DFT results

Task: estimate the RPBE result for the Ru$_{\mathrm{Co}}$ defect in hcp cobalt (remark: this method missed its lab check).
Answer: formation energy relative to the unstrained crystal at -1.5% hydrostatic volume strain 68 meV, formation energy relative to the unstrained crystal at +1.5% hydrostatic volume strain -67 meV, formation energy shift under -2% in-plane biaxial strain on (001) 153 meV, formation energy shift under +2% in-plane biaxial strain on (001) -136 meV, change in defect formation energy at -1% strain under uniaxial stress along [100] 21 meV and change in defect formation energy at +1% strain under uniaxial stress along [100] -20 meV

Q: What does HSE06 give for the Si$_{\mathrm{C}}$-H$_{\mathrm{i}}$ complex in cubic diamond (carbon) (lowest-energy structure taken separately for each charge)?
A: The ΔE$_f$ (q = +1, E$_F$ = E$_{VBM}$) at a hydrostatic volume change ΔV/V$_0$ = -1.5% is 563 meV, the ΔE$_f$ (q = +1, E$_F$ = E$_{VBM}$) at a hydrostatic volume change ΔV/V$_0$ = +1.5% is -556 meV, the ΔE$_f$ at -2% biaxial strain in the (001) plane, lowest-energy defect orientation, q = +1, E$_F$ = E$_{VBM}$ is 1456 meV, the ΔE$_f$ at +2% biaxial strain in the (001) plane, lowest-energy defect orientation, q = +1, E$_F$ = E$_{VBM}$ is -1059 meV, the strain-induced shift in formation energy for the lowest-energy defect orientation, uniaxial stress along [110], -1% strain, q = +1, E$_F$ = E$_{VBM}$ is 312 meV and the strain-induced shift in formation energy for the lowest-energy defect orientation, uniaxial stress along [110], +1% strain, q = +1, E$_F$ = E$_{VBM}$ is -330 meV.

Task: estimate the HSE06 result for the Ag$_{\mathrm{Zr}}$ defect in baddeleyite (zirconia) (lowest-energy structure taken separately for each charge) (remark: the supercell may bias an open shell's anisotropy; not checked against measurements).
Answer: ΔE$_f$ (q = -2, E$_F$ = E$_{VBM}$) at a hydrostatic volume change ΔV/V$_0$ = -1.5% 124 meV, ΔE$_f$ (q = -2, E$_F$ = E$_{VBM}$) at a hydrostatic volume change ΔV/V$_0$ = +1.5% -116 meV, change in defect formation energy at -2% biaxial strain in the (001) plane for charge state -2, with the Fermi level at the VBM 553 meV, change in defect formation energy at +2% biaxial strain in the (001) plane for charge state -2, with the Fermi level at the VBM -434 meV, formation energy relative to the unstrained crystal at -1% strain under [100] uniaxial stress, charge -2, Fermi energy at the valence band edge 80 meV and formation energy relative to the unstrained crystal at +1% strain under [100] uniaxial stress, charge -2, Fermi energy at the valence band edge -89 meV

Task: estimate the HSE06 result for Mg on Hf's site next to N on O's site in monoclinic HfO2 [P21/c] (in its lowest form at each charge) (remark: not checked against measurements).
Answer: ΔE$_f$ (q = +1, E$_F$ = E$_{VBM}$) at a hydrostatic volume change ΔV/V$_0$ = -1.5% 53 meV, ΔE$_f$ (q = +1, E$_F$ = E$_{VBM}$) at a hydrostatic volume change ΔV/V$_0$ = +1.5% -60 meV, change in defect formation energy at +2% biaxial strain in the (001) plane for charge state +1, with the Fermi level at the VBM -317 meV, formation energy relative to the unstrained crystal at -1% strain under [100] uniaxial stress, charge +1, Fermi energy at the valence band edge 76 meV and formation energy relative to the unstrained crystal at +1% strain under [100] uniaxial stress, charge +1, Fermi energy at the valence band edge -85 meV

Task: estimate the HSE06 result for the Si$_{\mathrm{B}}$ defect in boron nitride [F$\bar{4}$3m] (lowest-energy structure taken separately for each charge) (remark: a charge isn't stable at this strain; not checked against measurements).
Answer: ΔE$_f$ (q = -1, E$_F$ = E$_{VBM}$) at a hydrostatic volume change ΔV/V$_0$ = -1.5% 394 meV, ΔE$_f$ at -2% biaxial strain in the (001) plane, lowest-energy defect orientation, q = -1, E$_F$ = E$_{VBM}$ 703 meV and ΔE$_f$ at +2% biaxial strain in the (001) plane, lowest-energy defect orientation, q = -1, E$_F$ = E$_{VBM}$ -1002 meV

Q: What does HSE06 give for Sr on Ga's site in wurtzite GaN [P63mc] (in its lowest form at each charge) (remark: not checked against measurements)?
A: The ΔE^f (q = 0, hydrostatic, ΔV/V$_0$ = -1.5%) is 290 meV, the ΔE^f (q = 0, hydrostatic, ΔV/V$_0$ = +1.5%) is -285 meV, the formation energy at -2% (001) biaxial strain relative to the unstrained crystal, q = 0 is 627 meV, the formation energy at +2% (001) biaxial strain relative to the unstrained crystal, q = 0 is -656 meV, the ΔE$_{form}$ (-1% strain, uniaxial stress ∥ [100], q = 0, most stable orientation) is 96 meV and the ΔE$_{form}$ (+1% strain, uniaxial stress ∥ [100], q = 0, most stable orientation) is -120 meV.

Task: estimate the HSE06 result for the V$_{\mathrm{Si}}$-H$_{\mathrm{i}}$ complex in β-silicon nitride (lowest-energy structure taken separately for each charge) (remark: not checked against measurements).
Answer: ΔE$_f$ (q = -3, E$_F$ = E$_{VBM}$) at a hydrostatic volume change ΔV/V$_0$ = -1.5% 110 meV, ΔE$_f$ (q = -3, E$_F$ = E$_{VBM}$) at a hydrostatic volume change ΔV/V$_0$ = +1.5% -134 meV, change in defect formation energy at -2% biaxial strain in the (001) plane for charge state -3, with the Fermi level at the VBM 36 meV, change in defect formation energy at +2% biaxial strain in the (001) plane for charge state -3, with the Fermi level at the VBM -249 meV, strain-induced shift in formation energy for the lowest-energy defect orientation, uniaxial stress along [100], -1% strain, q = -3, E$_F$ = E$_{VBM}$ -42 meV and strain-induced shift in formation energy for the lowest-energy defect orientation, uniaxial stress along [100], +1% strain, q = -3, E$_F$ = E$_{VBM}$ -58 meV

Q: What does HSE06 give for the C$_{\mathrm{N}}$-O$_{\mathrm{N}}$ complex in w-aluminum nitride (lowest-energy structure taken separately for each charge) (remark: not checked against measurements)?
A: The ΔE^f (q = 0, hydrostatic, ΔV/V$_0$ = -1.5%) is 61 meV, the ΔE^f (q = 0, hydrostatic, ΔV/V$_0$ = +1.5%) is -62 meV, the formation energy at -2% (001) biaxial strain relative to the unstrained crystal, q = 0 is 142 meV, the formation energy at +2% (001) biaxial strain relative to the unstrained crystal, q = 0 is -164 meV, the ΔE$_{form}$ (-1% strain, uniaxial stress ∥ [100], q = 0, most stable orientation) is 20 meV and the ΔE$_{form}$ (+1% strain, uniaxial stress ∥ [100], q = 0, most stable orientation) is -32 meV.

Q: What does HSE06 give for the Cu$_{\mathrm{Zn}}$-Li$_{\mathrm{Zn}}$ complex in wurtzite zinc oxide (lowest-energy structure taken separately for each charge) (remark: not checked against measurements)?
A: The ΔE^f (q = 0, hydrostatic, ΔV/V$_0$ = -1.5%) is -51 meV, the ΔE^f (q = 0, hydrostatic, ΔV/V$_0$ = +1.5%) is 40 meV, the formation energy at -2% (001) biaxial strain relative to the unstrained crystal, q = 0 is -98 meV, the formation energy at +2% (001) biaxial strain relative to the unstrained crystal, q = 0 is 14 meV, the ΔE$_{form}$ (-1% strain, uniaxial stress ∥ [100], q = 0, most stable orientation) is -22 meV and the ΔE$_{form}$ (+1% strain, uniaxial stress ∥ [100], q = 0, most stable orientation) is -8 meV.

Task: estimate the HSE06 result for the Pd$_{\mathrm{Si}}$ defect in c-silicon (lowest-energy structure taken separately for each charge).
Answer: ΔE$_f$ (q = +2, E$_F$ = E$_{VBM}$) at a hydrostatic volume change ΔV/V$_0$ = -1.5% -2 meV and ΔE$_f$ (q = +2, E$_F$ = E$_{VBM}$) at a hydrostatic volume change ΔV/V$_0$ = +1.5% 1 meV

Q: What does PBEsol give for the Ti$_{\mathrm{Cu}}$ defect in copper [Fm$\bar{3}$m] (remark: this method missed its lab check)?
A: The formation energy relative to the unstrained crystal at -1.5% hydrostatic volume strain is 78 meV, the formation energy relative to the unstrained crystal at +1.5% hydrostatic volume strain is -74 meV, the formation energy shift under -2% in-plane biaxial strain on (111) is 121 meV, the formation energy shift under +2% in-plane biaxial strain on (111) is -134 meV, the change in defect formation energy at -1% strain under uniaxial stress along [100] is 6 meV and the change in defect formation energy at +1% strain under uniaxial stress along [100] is -12 meV.

Task: estimate the HSE06 result for the Si$_{\mathrm{i}}$ defect in 4H-silicon carbide (lowest-energy structure taken separately for each charge) (remark: not checked against measurements).
Answer: ΔE^f (q = 0, hydrostatic, ΔV/V$_0$ = -1.5%) 333 meV, ΔE^f (q = 0, hydrostatic, ΔV/V$_0$ = +1.5%) -324 meV, formation energy at -2% (001) biaxial strain relative to the unstrained crystal, q = 0 480 meV, formation energy at +2% (001) biaxial strain relative to the unstrained crystal, q = 0 -505 meV, ΔE$_{form}$ (-1% strain, uniaxial stress ∥ [100], q = 0, most stable orientation) 14 meV and ΔE$_{form}$ (+1% strain, uniaxial stress ∥ [100], q = 0, most stable orientation) -136 meV

Q: What does HSE06 give for the N$_{\mathrm{O}}$-V$_{\mathrm{In}}$ complex in c-indium oxide (lowest-energy structure taken separately for each charge) (remark: the supercell may bias an open shell's anisotropy; not checked against measurements)?
A: The ΔE^f (q = 0, hydrostatic, ΔV/V$_0$ = -1.5%) is 42 meV, the ΔE^f (q = 0, hydrostatic, ΔV/V$_0$ = +1.5%) is -60 meV, the change in defect formation energy at -2% biaxial strain in the (001) plane, most favorable orientation, charge state 0 is -78 meV, the change in defect formation energy at +2% biaxial strain in the (001) plane, most favorable orientation, charge state 0 is -228 meV, the ΔE$_{form}$ (-1% strain, uniaxial stress ∥ [110], q = 0, most stable orientation) is -62 meV and the ΔE$_{form}$ (+1% strain, uniaxial stress ∥ [110], q = 0, most stable orientation) is -53 meV.

Task: estimate the HSE06 result for Ga on Si's site in zinc-blende SiGe [F-43m] (an ordered alloy, in its lowest form at each charge) (remark: not checked against measurements).
Answer: ΔE$_f$ (q = -1, E$_F$ = E$_{VBM}$) at a hydrostatic volume change ΔV/V$_0$ = -1.5% 29 meV, ΔE$_f$ (q = -1, E$_F$ = E$_{VBM}$) at a hydrostatic volume change ΔV/V$_0$ = +1.5% -29 meV, change in defect formation energy at -2% biaxial strain in the (001) plane for charge state -1, with the Fermi level at the VBM -52 meV, change in defect formation energy at +2% biaxial strain in the (001) plane for charge state -1, with the Fermi level at the VBM -226 meV, formation energy relative to the unstrained crystal at -1% strain under [110] uniaxial stress, charge -1, Fermi energy at the valence band edge -60 meV and formation energy relative to the unstrained crystal at +1% strain under [110] uniaxial stress, charge -1, Fermi energy at the valence band edge -54 meV

Q: What does HSE06 give for interstitial Mo in alpha-Al2O3 [R-3c] (in its lowest form at each charge) (remark: not checked against measurements)?
A: The ΔE^f (q = 0, hydrostatic, ΔV/V$_0$ = -1.5%) is 435 meV, the ΔE^f (q = 0, hydrostatic, ΔV/V$_0$ = +1.5%) is -428 meV, the formation energy at -2% (001) biaxial strain relative to the unstrained crystal, q = 0 is 816 meV, the formation energy at +2% (001) biaxial strain relative to the unstrained crystal, q = 0 is -885 meV, the ΔE$_{form}$ (-1% strain, uniaxial stress ∥ [100], q = 0, most stable orientation) is 142 meV and the ΔE$_{form}$ (+1% strain, uniaxial stress ∥ [100], q = 0, most stable orientation) is -165 meV.

Q: What does HSE06 give for the Al$_{\mathrm{La}}$ defect in hexagonal lanthanum oxide [P$\bar{3}$m1] (lowest-energy structure taken separately for each charge) (remark: the supercell may bias an open shell's anisotropy; unreliable, as a carrier is only weakly bound; not checked against measurements)?
A: The ΔE$_f$ (q = -1, E$_F$ = E$_{VBM}$) at a hydrostatic volume change ΔV/V$_0$ = -1.5% is -24 meV, the ΔE$_f$ (q = -1, E$_F$ = E$_{VBM}$) at a hydrostatic volume change ΔV/V$_0$ = +1.5% is -4 meV, the change in defect formation energy at -2% biaxial strain in the (001) plane for charge state -1, with the Fermi level at the VBM is -432 meV, the change in defect formation energy at +2% biaxial strain in the (001) plane for charge state -1, with the Fermi level at the VBM is 163 meV, the strain-induced shift in formation energy for the lowest-energy defect orientation, uniaxial stress along [100], -1% strain, q = -1, E$_F$ = E$_{VBM}$ is -71 meV and the strain-induced shift in formation energy for the lowest-energy defect orientation, uniaxial stress along [100], +1% strain, q = -1, E$_F$ = E$_{VBM}$ is -5 meV.

Q: What does HSE06 give for the Li$_{\mathrm{Mg}}$-V$_{\mathrm{O}}$ complex in rock salt magnesium oxide (lowest-energy structure taken separately for each charge) (remark: the supercell may bias an open shell's anisotropy; not checked against measurements)?
A: The ΔE^f (q = 0, hydrostatic, ΔV/V$_0$ = -1.5%) is 10 meV, the ΔE^f (q = 0, hydrostatic, ΔV/V$_0$ = +1.5%) is -18 meV, the change in defect formation energy at -2% biaxial strain in the (001) plane, most favorable orientation, charge state 0 is -20 meV, the change in defect formation energy at +2% biaxial strain in the (001) plane, most favorable orientation, charge state 0 is -77 meV, the ΔE$_{form}$ (-1% strain, uniaxial stress ∥ [110], q = 0, most stable orientation) is 0 meV and the ΔE$_{form}$ (+1% strain, uniaxial stress ∥ [110], q = 0, most stable orientation) is -15 meV.

Q: What does HSE06 give for Al on Y's site in cubic Y2O3 [Ia-3] (in its lowest form at each charge) (remark: not checked against measurements)?
A: The ΔE^f (q = 0, hydrostatic, ΔV/V$_0$ = -1.5%) is -187 meV, the ΔE^f (q = 0, hydrostatic, ΔV/V$_0$ = +1.5%) is 175 meV, the change in defect formation energy at -2% biaxial strain in the (001) plane, most favorable orientation, charge state 0 is -301 meV, the change in defect formation energy at +2% biaxial strain in the (001) plane, most favorable orientation, charge state 0 is 164 meV, the ΔE$_{form}$ (-1% strain, uniaxial stress ∥ [110], q = 0, most stable orientation) is -68 meV and the ΔE$_{form}$ (+1% strain, uniaxial stress ∥ [110], q = 0, most stable orientation) is 7 meV.

Q: What does HSE06 give for the V$_{\mathrm{N}}$ defect in sinoite (disilicon dinitride oxide) (lowest-energy structure taken separately for each charge) (remark: not checked against measurements)?
A: The ΔE$_f$ (q = -1, E$_F$ = E$_{VBM}$) at a hydrostatic volume change ΔV/V$_0$ = -1.5% is -7 meV, the ΔE$_f$ (q = -1, E$_F$ = E$_{VBM}$) at a hydrostatic volume change ΔV/V$_0$ = +1.5% is 9 meV, the change in defect formation energy at -2% biaxial strain in the (001) plane for charge state -1, with the Fermi level at the VBM is 290 meV, the change in defect formation energy at +2% biaxial strain in the (001) plane for charge state -1, with the Fermi level at the VBM is -294 meV, the formation energy relative to the unstrained crystal at -1% strain under [100] uniaxial stress, charge -1, Fermi energy at the valence band edge is 26 meV and the formation energy relative to the unstrained crystal at +1% strain under [100] uniaxial stress, charge -1, Fermi energy at the valence band edge is -38 meV.

Task: estimate the HSE06 result for the Si$_{\mathrm{Hf}}$-O$_{\mathrm{i}}$ complex in HZO [Pc] (atomically ordered alloy, global-minimum geometry for each charge state q) (remark: not checked against measurements).
Answer: ΔE$_f$ (q = +2, E$_F$ = E$_{VBM}$) at a hydrostatic volume change ΔV/V$_0$ = -1.5% 179 meV, ΔE$_f$ (q = +2, E$_F$ = E$_{VBM}$) at a hydrostatic volume change ΔV/V$_0$ = +1.5% -194 meV, change in defect formation energy at -2% biaxial strain in the (001) plane for charge state +2, with the Fermi level at the VBM 293 meV, change in defect formation energy at +2% biaxial strain in the (001) plane for charge state +2, with the Fermi level at the VBM -430 meV, formation energy relative to the unstrained crystal at -1% strain under [100] uniaxial stress, charge +2, Fermi energy at the valence band edge 105 meV and formation energy relative to the unstrained crystal at +1% strain under [100] uniaxial stress, charge +2, Fermi energy at the valence band edge -114 meV

Task: estimate the HSE06 result for the Mo$_{\mathrm{Ge}}$ defect in tetragonal germanium dioxide (lowest-energy structure taken separately for each charge) (remark: the supercell may bias an open shell's anisotropy; not checked against measurements).
Answer: ΔE$_f$ (q = +1, E$_F$ = E$_{VBM}$) at a hydrostatic volume change ΔV/V$_0$ = -1.5% 120 meV, ΔE$_f$ (q = +1, E$_F$ = E$_{VBM}$) at a hydrostatic volume change ΔV/V$_0$ = +1.5% -113 meV, change in defect formation energy at -2% biaxial strain in the (001) plane for charge state +1, with the Fermi level at the VBM 108 meV, change in defect formation energy at +2% biaxial strain in the (001) plane for charge state +1, with the Fermi level at the VBM -88 meV, formation energy relative to the unstrained crystal at -1% strain under [100] uniaxial stress, charge +1, Fermi energy at the valence band edge 7 meV and formation energy relative to the unstrained crystal at +1% strain under [100] uniaxial stress, charge +1, Fermi energy at the valence band edge -20 meV